r²SCAN run on ThPS in P4/nmm, No. 129 finished: enthalpy of formation = -1.76 eV atom⁻¹
r²SCAN run on Nd2MgTiO6 (neodymium magnesium titanate) in P21/c, No. 14 finished: enthalpy of formation = -3.52 eV atom⁻¹
r2SCAN+U run on BaTi2(P2O7)2 in C2/c finished: enthalpy of formation = -2.88 eV atom⁻¹
r2SCAN+U run on LaMnTeO6 in C2/c, No. 15 finished: enthalpy of formation = -2.28 eV atom⁻¹
r2SCAN+rVV10 run on double perovskite caesium sodium bismuth chloride finished: enthalpy of formation = -1.94 eV atom⁻¹
r²SCAN run on InGaF6 in R-3 finished: enthalpy of formation = -2.86 eV atom⁻¹
r2SCAN+rVV10 run on CsNdTe2 in R-3m, No. 166 finished: enthalpy of formation = -1.69 eV atom⁻¹
r²SCAN run on MgAlO(PO4) in P21/c, No. 14 finished: enthalpy of formation = -2.95 eV atom⁻¹ [measured: MgAlO(PO4) (phase not stated): formation enthalpy = -2394 kJ/mol]
r²SCAN run on Ag2P3 in C2/m, No. 12 finished: enthalpy of formation = -0.03 eV atom⁻¹
r²SCAN run on Cs3YF6 in I4/mmm, No. 139 finished: enthalpy of formation = -3.49 eV atom⁻¹
r2SCAN+rVV10 run on Ba2P7I in P21/m, No. 11 finished: enthalpy of formation = -0.88 eV atom⁻¹
r²SCAN run on Ga4SnS7 in Pc, No. 7 finished: enthalpy of formation = -0.78 eV atom⁻¹
r2SCAN+rVV10 run on Hg2CdSe2S in Cmc21, No. 36 finished: enthalpy of formation = -0.39 eV atom⁻¹
r²SCAN run on ZrNiP2 in P4/nmm, No. 129 finished: enthalpy of formation = -1.03 eV atom⁻¹
r²SCAN run on Li3Cu2O4 in C2/m, No. 12 finished: enthalpy of formation = -1.43 eV atom⁻¹
r²SCAN run on PbGaO(BO3) in Pnma finished: enthalpy of formation = -2.09 eV atom⁻¹